Simulation summary

When the gas-phase silylation SiH2Cl2 + SiH2Cl2 → SiH2ClSiHCl2 + HCl is calculated with r2SCAN-D4//ωB97X-D3(BJ) (remark: not checked against measurements), the reaction enthalpy at 298 K is 97.9 kJ/mol.
When the gas-phase reaction Mo((CH3)3CN)2Cl2 → Mo((CH3)3CN)2Cl + Cl is calculated with r2SCAN-D4//PBE0-D3(BJ) (remark: not checked against measurements), the reaction enthalpy at 298 K is 421.2 kJ/mol.
We ran r2SCAN-D4//PBE0-D3(BJ) on the gas-phase reaction B(nBu)Cl2 → BHCl2 + C4H8 (C4H8: 1-butene) (remark: not checked against measurements) and found that its reaction enthalpy at 298 K is 139.3 kJ/mol.
When the gas-phase reaction Ge(iPr)Cl3 → GeHCl3 + propene is calculated with ωB97M-V//PBE0-D3(BJ) (remark: not checked against measurements), the reaction enthalpy at 298 K is 134.8 kJ/mol, the Gibbs energy of reaction at 298 K and 1 bar is 85 kJ/mol, the Gibbs energy of reaction at 500 K and 1 bar is 49 kJ/mol and the Gibbs energy of reaction at 700 K and 1 bar is 14 kJ/mol.